First-principles data

compound	symmetry	system	theory	remark	atomic volume [A^3/atom]
ZrS2	R-3m	-	HSE06+D3(BJ)	-	21.6
Cu2HgSiSeTe3	Cm	-3.6% uniaxial strain along [100]	HSE06	-	26.4
RuMn2Si	F-43m	-	OFR2	doubtful	11.7
PtRu2	C2/c	-	r2SCAN	-	14.1
CoPS	Pmn2_1	ε_[100] = -1%, uniaxial	revTPSS	-	13.2
M-fergusonite NbLuO4	-	-	PBEsol	-	11.7
AlB3N3As	Pm	-	r2SCAN	-	10.0
Pb2Ge2SeSTe2	Pm	-	HSE06	doubtful: the cells may differ in a second way, such as a distortion that only some of them made, so their differences needn't come from the stated change	28.8